Calculated properties

Compound & Method & Remark & Density [g/cm3] & Mean number of nearest neighbours & avg. bond length [Å] & ΔE$_f$ [eV per atom] \\
\hline
amorphous Zr67W33 & r2SCAN & a learned potential made the glass & 9.708 & 12.5 & 3.102 & 0.201 \\